Calculated properties

compound, space group, theory, Hill shear modulus [GPa], Hill Young's modulus EH [GPa], elastic constant C11 [GPa], elastic constant C12 [GPa], elastic constant C13 [GPa], elastic constant C33 [GPa]
CsK3S2, P-4m2, PET-MAD-S 1.6 (machine-learned potential), 6.32, 17.02, 28.39, 16.07, 11.28, 32.96